Calculated properties

When the reaction imidazole → N2C3H3* + H* (by N-H scission, opening one of the surface's Si-O bonds) on amorphous SiO2 with 4.1 OH per nm² (1.45 nm² cell, gas at 10 Pa) is calculated with transition-state theory on ωB97M-V//r²SCAN+rVV10 (remark: r2SCAN+rVV10 missed its lab check on sticking probabilities; one patch of a glass that a learned potential made; the slab has a lower form; with estimated vibrations), the lg(k/s⁻¹) for the reaction starting from the adsorbed state, 250 °C is -10.3.
We ran transition-state theory on optB88-vdW//r²SCAN+rVV10 on the reaction [CH3O3S]* + Ru(EtCp)2 → EtCp* + [CH3O3S]Ru(EtCp) (Ru(EtCp)2 = bis(ethylcyclopentadienyl)ruthenium) at a full inhibitor layer of methanesulfonic acid (bound by MeSO3H + NH2* → CH3SO3* + NH3; 3.4 per nm²), less one molecule per cell, on amorphous Si$_{3}$N$_{4}$ with 4.3 NH$_{2}$ and 4.3 NH per 100 Å² of surface (1.16 nm² cell, gas at 10 Pa) (remark: not checked against measurements; from a constrained structure, not a true saddle; its edge-sharing tetrahedra may be unusually reactive; one patch of a glass that a learned potential made; the slab has a lower form; with estimated vibrations) and found that its lg(k/s⁻¹) for the reaction starting from the adsorbed state, 250 °C is -36.8.